First-principles data

indium aluminum nitride (In₂AlN₃) [Cmc2₁, no. 36], (100) face, 15.4 Å film by PBE => average nearest-neighbor distance 1.986 angstrom, slab thickness between the outermost nuclei 13.49 angstrom, shortest interatomic distance 1.891 angstrom
ordered Hf₀.₅Zr₀.₅Si(010) surface [P2₁/m, no. 11], 3.8 Å film by PBE => average nearest-neighbor distance 2.577 angstrom, slab thickness between the outermost nuclei 2.136 angstrom, shortest interatomic distance 2.433 angstrom
NiSi₂P₃(010) surface [Imm2, no. 44], 11.1 Å film by PBEsol => average nearest-neighbor distance 2.240 angstrom, slab thickness between the outermost nuclei 10.08 angstrom, shortest interatomic distance 2.221 angstrom
α-GeSe [Pnma, no. 62], 2D sheet, 1 layer by rev-vdW-DF2 => average nearest-neighbor distance 2.541 angstrom, vertical distance between the top and bottom atoms 2.603 angstrom, lattice parameter along the a axis 3.954 angstrom, length of lattice vector b 4.240 angstrom
Pd(001) surface [Fm-3m, no. 225], 9.8 Å film by PBE => average nearest-neighbor distance 2.768 angstrom, slab thickness between the outermost nuclei 7.799 angstrom, shortest interatomic distance 2.766 angstrom
MnCo3 [Pmmm], (110) surface, 8.1 Å film by PBE => average nearest-neighbor distance 2.425 angstrom, slab thickness between the outermost nuclei 7.028 angstrom, shortest interatomic distance 2.390 angstrom
cadmium zinc sulfide (Cd₂ZnS₃) [C2, no. 5], (100) face, 6.0 Å film by PBEsol => average nearest-neighbor distance 2.337 angstrom, slab thickness between the outermost nuclei 4.365 angstrom, shortest interatomic distance 2.255 angstrom
niobium vanadium nitride (NbVN₂) [P3m1, no. 156], (11-20) face, 9.2 Å film by PBEsol => average nearest-neighbor distance 1.885 angstrom, slab thickness between the outermost nuclei 7.847 angstrom, shortest interatomic distance 1.817 angstrom
Ga₂AsBi(11-20) surface [R3m, no. 160], 8.5 Å film by PBEsol => average nearest-neighbor distance 2.532 angstrom, slab thickness between the outermost nuclei 7.479 angstrom, shortest interatomic distance 2.462 angstrom
SnGeSb4Se8 [Cm], sheet, 1 layer by PBE+D3(BJ) => average nearest-neighbor distance 2.771 angstrom, vertical distance between the top and bottom atoms 10.61 angstrom, lattice parameter along the a axis 3.995 angstrom, length of lattice vector b 6.923 angstrom
Pt₃Au intermetallic [Pm-3m, no. 221], (111) face, 9.3 Å film by PBE => average nearest-neighbor distance 2.806 angstrom, slab thickness between the outermost nuclei 7.305 angstrom, shortest interatomic distance 2.798 angstrom
ordered MoTe₁.₂₅Se₀.₇₅, 2D sheet by PBE => average nearest-neighbor distance 2.621 angstrom, vertical distance between the top and bottom atoms 3.749 angstrom, lattice parameter along the a axis 6.911 angstrom, length of lattice vector b 11.95 angstrom, mean Se–neighbor distance (3 nearest neighbors) 2.549 angstrom, mean Te–neighbor distance (3 nearest neighbors) 2.727 angstrom
PdSi [P4/nmm], (001) surface, 5.0 Å film by PBE => average nearest-neighbor distance 2.462 angstrom, slab thickness between the outermost nuclei 3.080 angstrom, shortest interatomic distance 2.462 angstrom
vanadium ruthenium silicide (VRuSi) [F-43m, no. 216], (110) face, 6.0 Å film by PBEsol => average nearest-neighbor distance 2.385 angstrom, slab thickness between the outermost nuclei 3.993 angstrom, shortest interatomic distance 2.348 angstrom
delafossite CoPdO₂(11-20) surface [R-3m, no. 166], 5.6 Å film by PBEsol => average nearest-neighbor distance 1.867 angstrom, slab thickness between the outermost nuclei 4.186 angstrom, shortest interatomic distance 1.821 angstrom
titanium tantalum silicide (TiTaSi₄) [F222, no. 22], (110) face, 4.1 Å film by PBEsol => average nearest-neighbor distance 2.502 angstrom, slab thickness between the outermost nuclei 2.320 angstrom, shortest interatomic distance 2.462 angstrom
PdNiAg₂ intermetallic [Pmmm, no. 47], (110) face, 9.1 Å film by PBE => average nearest-neighbor distance 2.644 angstrom, slab thickness between the outermost nuclei 7.000 angstrom, shortest interatomic distance 2.456 angstrom
Ag(0001) surface [R-3m, no. 166], 21.0 Å film by PBEsol => average nearest-neighbor distance 2.856 angstrom, slab thickness between the outermost nuclei 18.63 angstrom, shortest interatomic distance 2.852 angstrom
RuIr intermetallic [P-6m2, no. 187], (11-20) face, 5.4 Å film by PBEsol => average nearest-neighbor distance 2.555 angstrom, slab thickness between the outermost nuclei 3.828 angstrom, shortest interatomic distance 2.546 angstrom
SnSSe [P2/m, no. 10], 2D sheet, 3 layers by PBE+D3(BJ) => average nearest-neighbor distance 2.637 angstrom, vertical distance between the top and bottom atoms 15.15 angstrom, average interlayer spacing 5.953 angstrom
wurtzite InP(10-10) surface [P6₃mc, no. 186], 14.4 Å film by PBEsol => average nearest-neighbor distance 2.512 angstrom, slab thickness between the outermost nuclei 12.51 angstrom, shortest interatomic distance 2.443 angstrom
CoFe intermetallic [Cmmm, no. 65], (010) face, 8.0 Å film by PBEsol => average nearest-neighbor distance 2.376 angstrom, slab thickness between the outermost nuclei 6.081 angstrom, shortest interatomic distance 2.340 angstrom
RuCu2 [I4/mmm], (001) surface, 17.5 Å film by PBE => average nearest-neighbor distance 2.563 angstrom, slab thickness between the outermost nuclei 15.45 angstrom, shortest interatomic distance 2.563 angstrom
GeZrO₄(100) surface [Cmmm, no. 65], 6.5 Å film by r2SCAN => average nearest-neighbor distance 1.885 angstrom, slab thickness between the outermost nuclei 6.306 angstrom, shortest interatomic distance 1.754 angstrom